r²SCAN run on Y2CdO4 (space group Fd-3m, No. 227) finished: crystal density = 5.44 g cm⁻³, energy relative to the most stable decomposition products = 82 meV atom⁻¹, cohesive energy per atom = 6.00 eV atom⁻¹
r2SCANh run on VO (space group P63/mmc) finished: calculated band gap = 3.06 eV
Boltzmann equation in PET-MAD, on a structure that the potential relaxed and DFT didn't run on Cs6GaSb3 (space group P2_1/m, No. 11), temperature: 300 finished: direction-averaged lattice thermal conductivity at 300 K from the phonon BTE with a machine-learning interatomic potential = 0.32 W m⁻¹ K⁻¹, maximum directional lattice thermal conductivity κ_lat at T = 300 K (BTE with MLIP force constants) = 0.36 W m⁻¹ K⁻¹, lattice contribution to the thermal conductivity at 300 K, minimized over direction (Boltzmann equation, ML interatomic potential) = 0.29 W m⁻¹ K⁻¹, κL,max/κL,min at 300 K (MLIP, BTE) = 1.24, average isotopically pure lattice thermal conductivity at 300 K (BTE, machine-learning potential) = 0.32 W m⁻¹ K⁻¹, MLIP-predicted mean relative line width of the phonon modes at 300 K from the Peierls-Boltzmann equation = 4.3 %
HSE run on CaPdF4 (space group I4/mcm, No. 140) finished: calculated smallest valence-to-conduction band separation at the same k-point = 3.43 eV
r2SCANh run on GeIrO4 (space group P-42_1m, No. 113) finished: calculated band gap = 1.33 eV
r2SCAN+rVV10 run on Th2Se3S (space group Pmc21) finished: heat of formation = -2.14 eV atom⁻¹
PBEsol, harmonic run on Hg3Te2I2 (space group R32, No. 155) finished: minimum PBEsol ω_opt at Γ (< 0 if imaginary) = -25 cm⁻¹, highest Γ-point phonon frequency without LO-TO splitting (PBEsol) = 184 cm⁻¹, lowest phonon frequency at cell-doubling q-points (PBEsol, negative if imaginary) = -27 cm⁻¹, PBEsol frequency of the most unstable phonon mode (negative, or 0 if no mode is unstable) = -27 cm⁻¹, maximum phonon frequency (PBEsol) = 184 cm⁻¹
r²SCAN run on Ca2YGe2Si2 (space group P4_2/nmc, No. 137) finished: calculated band gap = 0.00 eV
r2SCAN+U+rVV10 run on Mn(HCO3)2 (space group Pbca, No. 61) finished: magnetic moment per atom = 0.00 μB/atom
r²SCAN run on MoAlSi (space group Fdd2, No. 43) finished: modulus of elasticity in shear = 115 GPa, elastic modulus (E) = 287 GPa
r²SCAN run on trigonal Li2ZrF6 finished: clamped-ion permittivity ε∞ computed with the r2SCAN functional = 2.27
r2SCAN+U run on MgCrVO4 (space group Imma) finished: crystal density = 4.31 g cm⁻³, energy relative to the most stable decomposition products = 4 meV atom⁻¹